Calculations on W3TeO12 (Pmmm) with DFT (PBEsol) (remark: doubtful) yield a hole effective mass mh* harmonically averaged over directions of 1.592 m₀.

Calculations on cadmium tin oxide (CdSnO₃) (R32) with DFT (PBEsol) (remark: doubtful) yield a hole effective mass mh* harmonically averaged over directions of 1.617 m₀.

With r2SCAN+D3(BJ), we obtain for Zn₆SSe₅ (R3) a hole effective mass mh* harmonically averaged over directions of 0.367 m₀.

Calculations on Al₂NP (P-6m2) with DFT (PBEsol) yield a hole effective mass mh* harmonically averaged over directions of 1.286 m₀.

With r2SCAN+rVV10, we obtain for LaLuTa2O8 (C2) (-3.6% biaxial strain in the (100) plane) (remark: doubtful) a hole effective mass mh* harmonically averaged over directions of 2.004 m₀.

Calculations on Ge5SiN8 (F-43m) (-3% biaxial strain in the (001) plane, other dimensions held) with DFT (PBEsol) yield a hole effective mass mh* harmonically averaged over directions of 0.691 m₀.

Calculations on GeSiC₂ (P-4m2) with PBE+D3 yield a hole effective mass mh* harmonically averaged over directions of 0.421 m₀.

Calculations on wurtzite MgSe (P63mc) with GLLB-SC yield a hole effective mass mh* harmonically averaged over directions of 0.675 m₀.

With DFT (PBE), we obtain for NaBaZrBiO₆ (P4/nmm) (-1% [110] uniaxial strain) (remark: doubtful) a hole effective mass mh* harmonically averaged over directions of 1.463 m₀.

Calculations on K2ClBr (C2/m) (+2.25% shear strain between [100] and [010]) with optB88-vdW yield a hole effective mass mh* harmonically averaged over directions of 1.592 m₀, an E(ε) − E(0) of 0.987 meV atom⁻¹ and a tangential stress of 0.426 GPa.

Calculations on Ge₅HfN₈ (I-4) with DFT (PBEsol) (remark: doubtful) yield a hole effective mass mh* harmonically averaged over directions of 0.998 m₀.

In experiments on unstrained InP (F-43m), the hole mass is 0.64 m_e. Calculations on indium phosphide (InP) (under biaxial strain of +2.4% in the (001) plane, other dimensions fixed) with r2SCAN meta-GGA yield a hole effective mass mh* harmonically averaged over directions of 0.135 m₀.

Calculations on gallium aluminum antimonide (GaAl₂Sb₃) (I-4m2) (+0.5% [001] uniaxial strain) with r2SCAN meta-GGA yield a hole effective mass mh* harmonically averaged over directions of 0.157 m₀.

With DFT (PBE), we obtain for La3Sn2N3O4 (Immm) a hole effective mass mh* harmonically averaged over directions of 2.062 m₀.

With r2SCAN meta-GGA, we obtain for scandium indium nitride (Sc₂InN₃) (P-3m1) (-1% biaxial strain parallel to (10-10)) a hole effective mass mh* harmonically averaged over directions of 0.430 m₀, an E(ε) − E(0) of 3.346 meV atom⁻¹ and an average in-plane stress (tensile positive) of -4.644 GPa.

With WC, we obtain for 2H-CuGaO2 (P63/mmc) (+3% biaxial strain in the (0001) plane) (remark: doubtful) a hole effective mass mh* harmonically averaged over directions of 3.076 m₀ and an average in-plane stress (tensile positive) of 7.897 GPa.

With rev-vdW-DF2, we obtain for WMoS2Te2 (Cm) (+1.5% biaxial strain in the (100) plane, other dimensions held) a hole effective mass mh* harmonically averaged over directions of 1.251 m₀, an E(ε) − E(0) of 5.242 meV atom⁻¹ and an average in-plane stress (tensile positive) of 2.674 GPa.

With r2SCAN meta-GGA, we obtain for scandium indium aluminum nitride (Sc₂InAlN₄) (P2/m) (remark: doubtful) a hole effective mass mh* harmonically averaged over directions of 0.470 m₀.

Calculations on GeSb₂S₂Te₂ (R3m) (+3% biaxial strain parallel to (0001)) with DFT-LDA (remark: doubtful) yield a hole effective mass mh* harmonically averaged over directions of 0.275 m₀.

Calculations on InGaSSe (P-6m2) with optB88-vdW yield a hole effective mass mh* harmonically averaged over directions of 0.300 m₀.

With DFT (PBE), we obtain for monoclinic ZrO2 (P21/c) (+1% uniaxial strain along [001]) (remark: doubtful) a hole effective mass mh* harmonically averaged over directions of 2.442 m₀.

Calculations on a free-standing 2D crystal of lead chloride (PbCl₂) (at the lattice parameters of PbBr₂) with DFT (PBEsol) yield a hole effective mass mh* harmonically averaged over directions of 1.634 m₀.

With r2SCAN+rVV10, we obtain for indium oxide (In₂O₃) (P3₁21) (under biaxial strain of +1% in the (11-20) plane, other dimensions fixed) (remark: doubtful) a hole effective mass mh* harmonically averaged over directions of 1.982 m₀.

With PBEsol+D3(BJ), we obtain for cadmium mercury bromide (CdHg₃Br₈) (P-42m) a hole effective mass mh* harmonically averaged over directions of 0.722 m₀.